Ti (P63/mmc), I1 stacking fault on (0001), under 2% tensile biaxial strain in the plane by LDA on r2SCAN geometries (remark: not checked against measurements) → planar fault energy 202 mJ/m²
C (Fd-3m), coherent twin boundary on (111), with 10×10²⁰ free electrons per cm³ by HSE06 on r2SCAN geometries (remark: not checked against measurements; the cell has little or no gap) → planar fault energy 168 mJ/m²
boron arsenide (F-43m), (111) CTB, rotation twin, n = 2×10²⁰ cm⁻³ by HSE06 on r2SCAN geometries (remark: not checked against measurements; the cell has little or no gap) → planar fault energy 18.7 mJ/m²
silicon (Fd-3m), (111) ISF, free-hole density of 10×10²⁰ /cm³ by DFT-r2SCAN (remark: not checked against measurements) → planar fault energy 44.0 mJ/m²